Calculated properties

TiWRu6Al4 (Pmmm) was studied in r²SCAN, where its unit-cell edge length a equals 3.044 angstrom, its length of lattice vector b equals 4.276 angstrom, its unit cell dimension c equals 12.72 angstrom, its calculated density equals 9.491 g/cc, its nearest-neighbor distance averaged over all atoms equals 2.579 angstrom and its average bond length from Ru to its 8 closest atoms equals 2.617 angstrom.

HfCoAs (Pnma, No. 62) was studied in PET-OMat-S (machine-learned potential), where its atomic volume equals 15.0 Å³/atom.

When Pd (fcc, Fm-3m) is measured, the mean surface energy is 2.1 J/m². Within r2SCAN+SOC, the (311) surface plane of face-centered cubic Pd (film thickness 8.2 Å) (remark: doubtful: it includes the strain energy of another functional's geometry) is found to have a surface energy γ of 1.82 J/m2.

LuLaO2 (R-3m, No. 166) was studied in GGA-PBEsol, where its D(E) averaged from about 0.2 eV below to about 0.2 eV above E_F equals 0.259 states/eV per atom, its arithmetic mean of the Voigt and Reuss shear moduli equals 98.30 GPa, its VRH Young's modulus equals 238.4 GPa, its single-crystal elastic constant C11 equals 278.4 GPa, its single-crystal elastic constant C12 equals 67.51 GPa and its single-crystal elastic constant C13 equals 84.42 GPa.

A Ta dopant on a La site (Ta_La) in rhombohedral LaGaO3 (R-3c, No. 167) (1 of 8 replaced) was studied in r²SCAN, where its total magnetization of the cell equals 2 Bohr magnetons.

Ca4In2O (I41/amd, No. 141) was studied in GGA-PBEsol, where its D(E) averaged from about 0.4 eV below to about 0.4 eV above E_F equals 0.320 states/eV per atom.

Ir4SnPb3 (Imm2) was studied in BEEF-vdW, where its atomic volume equals 21.7 Å³/atom.

The (010) surface plane of IrCo2Cu2Al5 (C2/m, No. 12) (film thickness 8.0 Å) was studied in BLYP (remark: doubtful: it includes the strain energy of another functional's geometry), where its surface energy γ equals 1.31 J/m2.

The (10-10) surface of TiTaAl (P63/mmc) (3.9 Å film) was studied in HSE12, where its theoretical VBM–CBM gap equals 0.00 eV.

Within r²SCAN, the (100) surface plane of CdZnSSe (Pmn21, No. 31) (film thickness 6.1 Å) is found to have a VBM depth below vacuum of 6.19 eV.

Within r²SCAN, Ta3Nb4CN6 (P3m1, No. 156) is found to have a formation energy per atom of -1.19 eV/atom.

Within r²SCAN, the (010) surface of RbAu2PSe4 (I222) (4.0 Å film) is found to have a VBM depth below vacuum of 5.46 eV.

The (11-20) surface plane of CoCu3Al6 (P3m1, No. 156) (film thickness 8.1 Å) was studied in WC, where its D(E) averaged from about 0.2 eV below to about 0.2 eV above E_F equals 0.326 states/eV per atom.

Zn3TlInSe6 (R3, No. 146) was studied in AM05 (remark: doubtful: it includes the strain energy of another functional's geometry), where its enthalpy of mixing ΔH_mix from the R3 end members Zn3In2Se6 and Zn3Tl2Se6 equals 0.404 meV/atom.

The (101) surface plane of Sc4Zn (I4/mmm, No. 139) (film thickness 6.4 Å) was studied in HSE06, where its theoretical VBM–CBM gap equals 0.00 eV.

Cs2K2CdP2 (R-3m) was studied in mBEEF, where its atomic volume equals 41.9 Å³/atom.

The (100) surface of Ta4FeCo (I422) (9.0 Å film) was studied in HSE06, where its theoretical VBM–CBM gap equals 0.00 eV.

The (101) surface plane of Ti2Ge (I4/mcm, No. 140) (film thickness 15.6 Å) was studied in HISS, where its E_vac − E_F equals 3.58 eV.

Within LDA, Sb2OSTe (C2/m) (remark: doubtful: it includes the strain energy of another functional's geometry) is found to have a formation energy per atom of -0.64 eV/atom.

Within GGA-PBEsol, the (100) surface plane of W2RuPt (I4/mmm, No. 139) (film thickness 5.8 Å) is found to have an E_vac − E_F of 4.77 eV.

Ge15Si (P1, No. 1) was studied in r²SCAN, where its unit-cell edge length a equals 3.996 angstrom, its length of lattice vector b equals 6.907 angstrom and its unit cell dimension c equals 13.70 angstrom.

Mg3Hf2ZrNi3 (Amm2, No. 38) was studied in AM05 (remark: doubtful: it includes the strain energy of another functional's geometry), where its enthalpy of mixing ΔH_mix from the P-62m end members MgZrNi and MgHfNi equals -0.014 meV/atom.

The (100) surface plane of UO3 (P212121, No. 19) (film thickness 10.4 Å) was studied in r²SCAN, where its CBM depth below vacuum equals 5.26 eV.

The (001) surface of RhPt8Pd2 (C2/m) (5.9 Å film) was studied in PET-OMAD-S (machine-learned potential), where its surface energy γ equals 2.04 J/m2.